We ran HSE06 on r2SCAN geometries on substitutional H on the N site at a pure-screw threading dislocation (b = c) in GaN (P6₃mc) (b = [0001], u = [0001], lowest-energy core of those found, linear defect density 1/(10.4 Å)) (remark: the same calculation in r2SCAN missed its lab check in Si) and found that its Eb to the dislocation (Eb > 0 attractive), EF − E_VBM = 1.36 eV is 4.32 eV and its Eb to the dislocation (Eb > 0 attractive), EF − E_VBM = 3.07 eV is 5.73 eV.
When germanium replacing tungsten at the 71-degree mixed (1/2)⟨111⟩ dislocation in W (Im-3m) (b = 1/2⟨111⟩, line direction ⟨111⟩, slip plane (110), defect spacing of 8.2 Å along the line) is calculated with r2SCAN on PBEsol geometries (remark: this method missed its lab check), the binding energy to the dislocation (positive = attractive) is 1.29 eV.
When substitutional Cu on the Si site at the Si-core 30° Shockley partial in the basal plane of SiC (P6₃mc) (4H polytype, Burgers vector 1/3⟨1-100⟩, line along ⟨11-20⟩, glide plane (0001), core structure: glide set, with its core atoms paired along the line, one defect per 12.3 Å of line) is calculated with dielectric-dependent r2SCAN hybrid on r2SCAN geometries (remark: the same calculation in r2SCAN missed its lab check in Si), the defect–dislocation binding energy at midgap EF, q = 0 at the core and q = -1 in the bulk, positive for attraction is 2.26 eV.
We ran HSE06 on r2SCAN geometries on interstitial Ta at the 90° Shockley partial in Si (Fd-3m) (Burgers vector 1/6⟨112⟩, line along ⟨110⟩, glide plane (111), core structure: glide set, with the double-period reconstruction, one defect per 15.4 Å of line) (remark: the same calculation in r2SCAN missed its lab check) and found that its Eb to the dislocation (Eb > 0 attractive), EF − E_VBM = 0.09 eV is 0.49 eV and its Eb to the dislocation (Eb > 0 attractive), EF − E_VBM = 0.97 eV is 0.86 eV.
We ran PBEsol on Mg on Mo's site at the 1/2⟨111⟩ edge dislocation in Mo (Im-3m) (Burgers vector 1/2⟨111⟩, line along ⟨112⟩, glide plane (110), one defect per 7.7 Å of line) (remark: the same calculation in r2SCAN missed its lab check in other metals) and found that its binding energy to the dislocation (positive = attractive) is 0.67 eV.
We ran r2SCAN on PBEsol geometries on Sb solute substituting for Cu at the 60° dislocation with Burgers vector 1/2⟨110⟩ in Cu (Fm-3m) (b = 1/2⟨110⟩, line direction ⟨110⟩, slip plane (111), defect spacing of 7.6 Å along the line) (remark: this method missed its lab check) and found that its binding energy to the dislocation (positive = attractive) is 0.47 eV.
We ran r²SCAN on V_As at the Ga core of the 90° Shockley partial dislocation in GaAs (F-43m) (Burgers vector 1/6⟨112⟩, line along ⟨110⟩, glide plane (111), core structure: glide set, with the double-period reconstruction, one defect per 16.0 Å of line) (remark: this method missed its lab check in Si; includes the potential of a charged line, which depends on the cell) and found that its segregation energy to the dislocation for charge state +1, sign chosen so that positive means attraction is 1.62 eV and its segregation energy to the dislocation for charge state -1, sign chosen so that positive means attraction is 1.26 eV.
When Ge-site C impurity at the 30-degree Shockley partial dislocation in Ge (Fd-3m) (Burgers vector 1/6⟨112⟩, line along ⟨110⟩, glide plane (111), core structure: glide set, with its core atoms paired along the line, one defect per 16.1 Å of line) is calculated with r²SCAN (remark: this method missed its lab check in Si), the segregation energy to the dislocation for charge state 0, sign chosen so that positive means attraction is 0.57 eV.
We ran PBEsol on Fe on Ir's site at the 1/2⟨110⟩ edge dislocation in Ir (Fm-3m) (Burgers vector 1/2⟨110⟩, line along ⟨112⟩, glide plane (111), one defect per 9.4 Å of line) (remark: the same calculation in r2SCAN missed its lab check in other metals) and found that its binding energy to the dislocation (positive = attractive) is 0.43 eV.